formula & space group & system & functional & remark & result \\
\hline
m-hafnium oxide & - & In-on-Hf substitution neighboring a Lu-on-Hf substitution (In_Hf–Lu_Hf), total spin moment of 1 μB in the -1 charge state and 0 μB in the -2 charge state, with a metastable structure in the -1 charge state & HSE06 & one charge is never the lowest (negative U); the pair isn't bound at some charges; such energies were too low in their lab check & Eem for electron capture at q = -1 (vertical, if radiative) 3.78 eV \\
beta-gallium oxide & - & Ti-on-Ga substitution neighboring a vacant O site (Ti_Ga–Va_O), Ga site with 6 O neighbours at a mean 2.00 Å and O site with 3 Ga neighbours at a mean 1.87 Å, magnetic moment 1 μ_B at q = +2 and 0 μ_B at q = +1, metastable configuration at q = +2 & HISS & one charge is never the lowest (negative U); the pair isn't bound at some charges; the host also self-traps holes; such values missed their lab check & photon energy of vertical emission on hole capture at charge +1, if radiative 0.90 eV; E_opt (vertical), hole photoionization to the valence band from charge +2 3.90 eV \\
InGaZnO4 & P2/m & N on O's site next to Zn on Ga's site, with its cations ordered, on the O site with 2 Ga + 2 Zn neighbours at a mean 1.99 Å, net spin 2 μB at charge +2 and 1 μB at charge +1, in a metastable form at charge +2 & HISS & one charge is never the lowest (negative U); such values missed their lab check & Eem for electron capture at q = +2 (vertical, if radiative) 0.79 eV; vertical optical transition energy for electron ionization at q = +1 3.82 eV; photon energy of vertical emission on hole capture at charge +1, if radiative 0.22 eV; E_opt (vertical), hole photoionization to the valence band from charge +2 3.25 eV \\
diamond cubic silicon & - & Al substitutional neighboring an Al substitutional (Al_Si–Al_Si), net spin moment: 0 μB for charge 0, 1 μB for charge -1 & HISS & such values missed their lab check & Eem for electron capture at q = 0 (vertical, if radiative) 0.38 eV; vertical optical transition energy for electron ionization at q = -1 1.09 eV; photon energy of vertical emission on hole capture at charge -1, if radiative 0.33 eV; E_opt (vertical), hole photoionization to the valence band from charge 0 1.04 eV \\
4H-silicon carbide & - & C interstitial neighboring O at an interstitial site (C_i–O_i), total spin moment of 0 μB in the 0 charge state and 1 μB in the -1 charge state, with a metastable structure in the 0 charge state & r²SCAN & such energies were too low in their lab check & Eem for electron capture at q = 0 (vertical, if radiative) 0.68 eV; vertical optical transition energy for electron ionization at q = -1 1.56 eV; photon energy of vertical emission on hole capture at charge -1, if radiative 1.05 eV; E_opt (vertical), hole photoionization to the valence band from charge 0 1.93 eV \\
bixbyite indium oxide & Ia-3, No. 206 & Ag-on-In substitution (Ag_In), 6-fold O-coordinated In site, mean distance 2.19 Å, total magnetic moment 0 μB for q = 0 and 1 μB for q = -1 & DD-r²SCAN & such values missed their lab check & Eem for electron capture at q = 0 (vertical, if radiative) 0.16 eV; vertical optical transition energy for electron ionization at q = -1 2.29 eV \\
monoclinic zirconia & P21/c, No. 14 & As-on-O substitution (As_O), 3-fold Zr-coordinated O site, mean distance 2.09 Å, total magnetic moment 1 μB for q = +2 and 0 μB for q = +1 & DD-r²SCAN & it has rearranged away from the named sites; one charge is never the lowest (negative U); the host also self-traps holes; such values missed their lab check & photon energy of vertical emission on hole capture at charge +1, if radiative 2.03 eV; E_opt (vertical), hole photoionization to the valence band from charge +2 4.05 eV \\
cubic diamond (carbon) & - & Li substitutional (Li_C), net spin moment: 1 μB for charge -2, 0 μB for charge -3 & r²SCAN & an unsure charge correction; such energies were too low in their lab check & Eem for electron capture at q = -2 (vertical, if radiative) 0.28 eV; vertical optical transition energy for electron ionization at q = -3 0.67 eV; photon energy of vertical emission on hole capture at charge -3, if radiative 3.69 eV; E_opt (vertical), hole photoionization to the valence band from charge -2 4.08 eV \\
rutile TiO2 & P42/mnm & Pd on Ti's site, net spin 0 μB at charge 0 and 1 μB at charge -1 & r²SCAN & depends on the cell's size; the host also self-traps holes; such energies were too low in their lab check & photon energy of vertical emission on hole capture at charge -1, if radiative 0.50 eV; E_opt (vertical), hole photoionization to the valence band from charge 0 1.96 eV \\
zinc-blende gallium phosphide & - & Mn-on-Ga substitution (Mn_Ga), net spin moment: 4 μB for charge 0, 5 μB for charge -1 & r²SCAN & such energies were too low in their lab check & Eem for electron capture at q = 0 (vertical, if radiative) 1.47 eV; vertical optical transition energy for electron ionization at q = -1 1.64 eV; photon energy of vertical emission on hole capture at charge -1, if radiative 0.21 eV; E_opt (vertical), hole photoionization to the valence band from charge 0 0.38 eV \\
wurtzite aluminum nitride & P63mc, No. 186 & Pt-on-Al substitution (Pt_Al), net spin moment: 1 μB for charge +2, 2 μB for charge +1 & DD-r²SCAN & such values missed their lab check & Eem for electron capture at q = +2 (vertical, if radiative) 4.92 eV; vertical optical transition energy for electron ionization at q = +1 6.26 eV; photon energy of vertical emission on hole capture at charge +1, if radiative 0.39 eV; E_opt (vertical), hole photoionization to the valence band from charge +2 1.73 eV \\
α-alumina & - & Nb-on-Al substitution (Nb_Al), net spin moment: 0 μB for charge +2, 1 μB for charge +1 & DD-r²SCAN & such values missed their lab check & Eem for electron capture at q = +2 (vertical, if radiative) 4.42 eV; vertical optical transition energy for electron ionization at q = +1 7.03 eV; photon energy of vertical emission on hole capture at charge +1, if radiative 3.12 eV; E_opt (vertical), hole photoionization to the valence band from charge +2 5.73 eV \\
c-boron nitride & - & vacant B site (Va_B), net spin moment: 2 μB for charge -1, 1 μB for charge -2 & DD-r²SCAN & such values missed their lab check & Eem for electron capture at q = -1 (vertical, if radiative) 2.89 eV; vertical optical transition energy for electron ionization at q = -2 3.98 eV; photon energy of vertical emission on hole capture at charge -2, if radiative 2.70 eV; E_opt (vertical), hole photoionization to the valence band from charge -1 3.79 eV \\